DFT results

With DFT (r2SCAN), we obtain for orthorhombic Al2IrSc8 in Immm a partial DOS of Sc 3d states at E_F per eV and Sc atom of 0.89, a partial DOS of Ir 5d states at E_F per eV and Ir atom of 0.11 and a partial DOS of Al 3p states at E_F per eV and Al atom of 0.19.
Calculations on tetragonal Ba2Ga3Ge4In in P-4m2 with DFT (r2SCAN) yield a partial DOS of Ba 5d states at E_F per eV and Ba atom of 0.28, a partial DOS of In 5s states at E_F per eV and In atom of 0.14, a partial DOS of In 5p states at E_F per eV and In atom of 0.28, a partial DOS of Ga 4s states at E_F per eV and Ga atom of 0.083, a partial DOS of Ga 4p states at E_F per eV and Ga atom of 0.21 and a partial DOS of Ge 4s states at E_F per eV and Ge atom of 0.051.
Calculations on monoclinic SeSiTe in C2/m with r2SCAN+rVV10 yield a partial DOS of Si 3p states at E_F per eV and Si atom of 0.024, a partial DOS of Te 5s states at E_F per eV and Te atom of 0.007, a partial DOS of Te 5p states at E_F per eV and Te atom of 0.93 and a partial DOS of Se 4p states at E_F per eV and Se atom of 0.045.
Calculations on orthorhombic La8Nb7O22 in Ccc2 with DFT (r2SCAN) yield a partial DOS of La 5d states at E_F per eV and La atom of 0.12, a partial DOS of La 4f states at E_F per eV and La atom of 0.027, a partial DOS of Nb 4d states at E_F per eV and Nb atom of 0.003 and a partial DOS of O 2p states at E_F per eV and O atom of 0.003.